When a (111)-oriented surface of vacancy-ordered double perovskite Cs₂SnBr₆ (6.2 Å film) is calculated with PBEsol, the E_vac − E_VBM is 6.3 eV.